Computed values

Compound	System	Method	Remark	Distance between Rh and the closest atom [angstrom]
amorphous Ge$_{2}$As$_{3}$Se$_{5}$ with one added Rh atom	charge state +2, ground-state site in each structural model, averaged over models	r2SCAN meta-GGA	this method missed its lab check; a learned potential made the glass; the guest binds to a flaw of the glass in some cells; charge or spin leaves the guest in some cells; an electronic state is unsure	2.43